First-principles data

DFT (r2SCAN) run on barium ruthenium hydride Ba2RuH4 [I4/mmm] finished: formation energy = -0.5 eV per atom
DFT (r2SCAN) run on sodium gold silicide Na2Au2Si [Fdd2] finished: average volume per atom = 22 A^3/atom
r2SCAN+rVV10 run on cesium potassium yttrium chloride CsK2YCl6 [Fm-3m] finished: density = 2.18 g/cc, energy above the lowest-energy combination of other phases = 203 meV atom⁻¹, cohesive energy = 3.82 eV per atom
r2SCAN+D3 run on RbSb4F13 [P1] finished: formation energy = -2.6 eV per atom
r2SCAN+rVV10 run on SeO2 [Pbcm] finished: modulus of elasticity in shear = 21 GPa, E-modulus = 52 GPa
hybrid DFT (HSE06) run on alpha-OsP4 [P21/c] finished: calculated energy band gap = 1.3 eV [expt.: band gap = 0.4 eV (r, CdP4 type, powder, 300 to 500 K, thermal gap, twice the resistivity activation energy, resistivity vs temperature)]
DFT (PBE) run on CsKSiF6 [F-43m] finished: average volume per atom = 19 A^3/atom
DFT (r2SCAN) run on intermetallic V4W3Re5 [P4/mmm] finished: average volume per atom = 14 A^3/atom